Relaxed structures from a DFT study of these cases:
- the Co-C pair (Co on Cu's site and interstitial C) in Cu (Fm-3m); 108-site supercell
- Co on Cu's site in Cu (Fm-3m); 108-site supercell
- interstitial C in Cu (Fm-3m); 108-site supercell

They can include metastable forms, forms that only their symmetry keeps from distorting, and reference structures, such as a clean host or a free molecule. Many lattices were held, and may come from another functional. Learned potentials proposed many of the starting structures, and made any amorphous part.

A supercell with Co in place of Cu and interstitial C (1 C, 1 Co and 107 Cu atoms, net moment 1.3 μB), relaxed in r2SCAN:
109
Lattice="0 0 10.7158 10.7158 0 0 0 10.7158 0" pbc="T T T"
C 7.144 0 1.677
Cu 1.786 0 1.784
Cu 5.226 0 1.797
Cu 9.061 0 1.797
Cu 0.027 1.81 1.786
Cu 3.545 1.81 1.786
Cu 7.144 1.917 1.797
Cu 1.786 3.584 1.784
Cu 5.333 3.599 1.786
Cu 8.954 3.599 1.786
Cu 0.012 5.358 1.784
Cu 3.559 5.358 1.784
Cu 7.144 5.358 1.784
Cu 1.786 7.131 1.784
Cu 5.333 7.117 1.786
Cu 8.954 7.117 1.786
Cu 7.144 8.798 1.797
Cu 0.027 8.905 1.786
Cu 3.545 8.905 1.786
Cu 0.025 0 3.593
Cu 3.547 0 3.593
Cu 7.144 0 3.626
Cu 1.786 1.798 3.586
Cu 5.332 1.812 3.592
Cu 8.956 1.812 3.592
Cu 0.01 3.582 3.579
Cu 3.562 3.582 3.579
Cu 7.144 3.597 3.593
Cu 1.786 5.358 3.578
Cu 5.346 5.358 3.586
Cu 8.942 5.358 3.586
Cu 0.01 7.134 3.579
Cu 3.562 7.134 3.579
Cu 7.144 7.119 3.593
Cu 1.786 8.918 3.586
Cu 5.332 8.904 3.592
Cu 8.956 8.904 3.592
Cu 1.786 0 5.368
Cu 5.348 0 5.367
Cu 8.94 0 5.367
Cu 0.006 1.792 5.368
Cu 3.566 1.792 5.368
Cu 7.144 1.796 5.367
Cu 1.786 3.578 5.364
Cu 5.352 3.578 5.368
Cu 8.936 3.578 5.368
Cu 0.006 5.358 5.364
Cu 3.566 5.358 5.364
Cu 7.144 5.358 5.368
Cu 1.786 7.138 5.364
Cu 5.352 7.138 5.368
Cu 8.936 7.138 5.368
Cu 0.006 8.924 5.368
Cu 3.566 8.924 5.368
Cu 7.144 8.92 5.367
Cu 0.006 0 7.14
Cu 3.565 0 7.14
Cu 1.786 1.793 7.142
Cu 5.351 1.793 7.145
Cu 8.937 1.793 7.145
Cu 0.005 3.577 7.143
Cu 3.567 3.577 7.143
Cu 7.144 3.578 7.14
Cu 1.786 5.358 7.142
Cu 5.351 5.358 7.142
Cu 8.937 5.358 7.142
Cu 0.005 7.139 7.143
Cu 3.567 7.139 7.143
Cu 7.144 7.137 7.14
Cu 1.786 8.923 7.142
Cu 5.351 8.922 7.145
Cu 8.937 8.922 7.145
Cu 7.144 0 7.15
Cu 1.786 0 8.915
Cu 5.339 0 8.915
Cu 8.949 0 8.915
Cu 0.01 1.793 8.919
Cu 3.562 1.793 8.919
Cu 7.144 1.805 8.915
Cu 1.786 3.578 8.921
Cu 5.351 3.582 8.919
Cu 8.936 3.582 8.919
Cu 0.006 5.358 8.921
Cu 3.566 5.358 8.921
Cu 7.144 5.358 8.915
Cu 1.786 7.138 8.921
Cu 5.351 7.134 8.919
Cu 8.936 7.134 8.919
Cu 0.01 8.923 8.919
Cu 3.562 8.923 8.919
Cu 7.144 8.911 8.915
Co 7.144 0 10.628
Cu 0.021 0 10.695
Cu 3.551 0 10.695
Cu 1.786 1.796 10.703
Cu 5.338 1.806 10.692
Cu 8.95 1.806 10.692
Cu 0.007 3.579 10.706
Cu 3.565 3.579 10.706
Cu 7.144 3.593 10.695
Cu 1.786 5.358 10.704
Cu 5.348 5.358 10.703
Cu 8.94 5.358 10.703
Cu 0.007 7.137 10.706
Cu 3.565 7.137 10.706
Cu 7.144 7.123 10.695
Cu 1.786 8.92 10.703
Cu 5.338 8.91 10.692
Cu 8.95 8.91 10.692

A supercell with Co in place of Cu and interstitial C (1 C, 1 Co and 107 Cu atoms, net moment 2.2 μB), relaxed in r2SCAN:
109
Lattice="0 0 10.7158 10.7158 0 0 0 10.7158 0" pbc="T T T"
Cu 1.809 0.021 1.785
Cu 5.329 0.02 1.789
Cu 8.94 0.126 1.796
Cu 0.025 1.816 1.788
Cu 3.569 1.799 1.785
Cu 7.124 1.815 1.789
Cu 1.797 3.574 1.785
Cu 5.345 3.575 1.785
Cu 8.932 3.576 1.788
Cu 0.022 5.334 1.786
Cu 3.57 5.347 1.785
Cu 7.123 5.335 1.785
Cu 8.931 7.025 1.787
Cu 1.81 7.122 1.786
Cu 5.328 7.119 1.788
Cu 0.119 8.929 1.787
Cu 3.568 8.928 1.788
Cu 7.018 8.92 1.796
C 8.925 8.935 1.781
Cu 0.024 0.024 3.596
Cu 3.57 0.014 3.585
Cu 7.121 0.023 3.59
Cu 1.795 1.797 3.579
Cu 5.348 1.796 3.578
Cu 8.931 1.816 3.597
Cu 0.014 3.574 3.586
Cu 3.572 3.572 3.58
Cu 7.13 3.574 3.585
Cu 1.795 5.348 3.579
Cu 5.347 5.349 3.579
Cu 8.93 5.334 3.594
Cu 0.024 7.12 3.596
Cu 3.57 7.13 3.586
Cu 7.119 7.12 3.596
Cu 1.81 8.929 3.594
Cu 5.328 8.928 3.597
Cu 8.931 8.929 3.69
Cu 1.794 0.008 5.366
Cu 5.349 0.007 5.365
Cu 8.929 0.021 5.381
Cu 0.007 1.797 5.367
Cu 3.572 1.793 5.365
Cu 7.137 1.794 5.365
Cu 1.794 3.572 5.366
Cu 5.351 3.572 5.365
Cu 8.929 3.574 5.369
Cu 0.007 5.348 5.367
Cu 3.572 5.35 5.366
Cu 7.136 5.349 5.366
Cu 1.795 7.136 5.367
Cu 5.347 7.137 5.367
Cu 8.93 7.122 5.381
Cu 0.022 8.929 5.381
Cu 3.57 8.931 5.369
Cu 7.123 8.93 5.381
Cu 0.013 0.014 7.141
Cu 3.571 0.009 7.143
Cu 7.131 0.013 7.145
Cu 1.793 1.793 7.144
Cu 5.351 1.793 7.143
Cu 8.929 1.799 7.141
Cu 0.008 3.572 7.144
Cu 3.574 3.57 7.146
Cu 7.134 3.572 7.143
Cu 1.794 5.35 7.144
Cu 8.929 5.347 7.142
Cu 5.351 5.351 7.144
Cu 0.014 7.13 7.142
Cu 3.572 7.136 7.144
Cu 7.13 7.13 7.141
Cu 1.797 8.931 7.142
Cu 5.345 8.93 7.141
Cu 8.932 8.928 7.14
Cu 1.793 0.007 8.921
Cu 5.349 0.005 8.921
Cu 8.933 0.02 8.901
Cu 0.006 1.796 8.92
Cu 3.571 1.793 8.923
Cu 7.139 1.795 8.921
Cu 1.793 3.572 8.923
Cu 5.351 3.573 8.923
Cu 8.929 3.575 8.917
Cu 0.007 5.349 8.919
Cu 3.572 5.351 8.923
Cu 7.137 5.351 8.921
Cu 1.795 7.137 8.919
Cu 5.348 7.138 8.92
Cu 8.931 7.119 8.9
Cu 0.025 8.928 8.9
Cu 3.569 8.93 8.917
Cu 7.124 8.927 8.901
Cu 8.94 8.92 10.59
Cu 0.018 0.023 10.693
Cu 3.573 0.013 10.703
Co 7.128 0.016 10.7
Cu 1.793 1.794 10.709
Cu 5.349 1.795 10.71
Cu 8.933 1.815 10.696
Cu 0.013 3.574 10.701
Cu 3.571 3.572 10.706
Cu 7.131 3.571 10.703
Cu 1.794 5.349 10.708
Cu 8.929 5.335 10.695
Cu 5.349 5.351 10.709
Cu 0.024 7.12 10.691
Cu 3.57 7.13 10.701
Cu 7.121 7.126 10.693
Cu 1.809 8.93 10.695
Cu 5.329 8.927 10.696

A supercell with Co in place of Cu and interstitial C (1 C, 1 Co and 107 Cu atoms, net moment 2 μB), relaxed in r2SCAN:
109
Lattice="0 0 10.7158 10.7158 0 0 0 10.7158 0" pbc="T T T"
Co 7.169 0 0.019
Cu 10.688 0 0.022
Cu 1.765 1.807 0.024
Cu 5.375 1.811 0.023
Cu 8.933 1.801 0.014
Cu 3.57 3.598 0.022
Cu 7.152 3.579 0.007
Cu 10.709 3.581 0.006
Cu 1.772 5.358 0.014
Cu 5.371 5.358 0.014
Cu 8.93 5.358 0.008
Cu 3.57 7.118 0.022
Cu 7.152 7.137 0.007
Cu 10.709 7.134 0.006
Cu 1.765 8.909 0.024
Cu 5.375 8.905 0.023
Cu 8.933 8.914 0.014
Cu 3.579 0 0.12
Cu 1.766 0 1.81
Cu 5.379 0 1.816
Cu 8.934 0 1.803
Cu 3.57 1.808 1.813
Cu 7.153 1.795 1.797
Cu 10.71 1.793 1.796
Cu 1.779 3.581 1.795
Cu 5.363 3.582 1.796
Cu 8.932 3.581 1.794
Cu 3.57 5.358 1.798
Cu 7.151 5.358 1.793
Cu 10.71 5.358 1.794
Cu 1.779 7.135 1.795
Cu 5.363 7.133 1.796
Cu 8.932 7.135 1.794
Cu 3.57 8.908 1.813
Cu 7.153 8.92 1.797
Cu 10.71 8.922 1.796
Cu 3.572 0 3.574
Cu 7.156 0 3.57
Cu 10.707 0 3.575
Cu 1.773 1.799 3.573
Cu 5.371 1.801 3.573
Cu 8.932 1.796 3.574
Cu 3.571 3.583 3.572
Cu 7.152 3.58 3.573
Cu 10.71 3.579 3.573
Cu 1.778 5.358 3.573
Cu 5.366 5.358 3.572
Cu 8.932 5.358 3.573
Cu 3.571 7.133 3.572
Cu 7.152 7.135 3.573
Cu 10.71 7.137 3.573
Cu 1.773 8.917 3.573
Cu 5.371 8.914 3.573
Cu 8.932 8.92 3.574
Cu 1.766 0 5.334
Cu 5.381 0 5.332
Cu 8.929 0 5.346
Cu 3.572 1.808 5.332
Cu 7.153 1.793 5.348
Cu 1.78 3.58 5.35
Cu 5.364 3.582 5.349
Cu 3.572 5.358 5.346
Cu 1.78 7.136 5.35
Cu 5.364 7.134 5.349
Cu 3.572 8.908 5.332
Cu 7.153 8.923 5.348
Cu 10.708 1.792 5.35
Cu 8.931 3.58 5.351
Cu 7.152 5.358 5.351
Cu 10.71 5.358 5.352
Cu 8.931 7.136 5.351
Cu 10.708 8.924 5.35
Cu 3.572 0 7.022
Cu 7.169 0 7.125
Cu 10.693 0 7.121
Cu 1.765 1.809 7.121
Cu 5.379 1.81 7.119
Cu 8.931 1.801 7.128
Cu 3.572 3.598 7.122
Cu 7.152 3.582 7.136
Cu 10.708 3.58 7.137
Cu 1.773 5.358 7.13
Cu 5.371 5.358 7.13
Cu 8.931 5.358 7.135
Cu 3.572 7.118 7.122
Cu 7.152 7.134 7.136
Cu 10.708 7.135 7.137
Cu 1.765 8.907 7.121
Cu 5.379 8.906 7.119
Cu 8.931 8.915 7.128
Cu 1.663 0 8.933
C 3.568 0 8.928
Cu 5.474 0 8.925
Cu 8.937 0 8.926
Cu 7.17 1.808 8.928
Cu 10.692 1.809 8.929
Cu 3.569 1.909 8.929
Cu 1.763 3.598 8.93
Cu 5.378 3.598 8.929
Cu 8.93 3.584 8.929
Cu 3.571 5.358 8.93
Cu 7.155 5.358 8.93
Cu 10.704 5.358 8.929
Cu 1.763 7.118 8.93
Cu 5.378 7.118 8.929
Cu 8.93 7.131 8.929
Cu 3.569 8.807 8.929
Cu 7.17 8.907 8.928
Cu 10.692 8.907 8.929
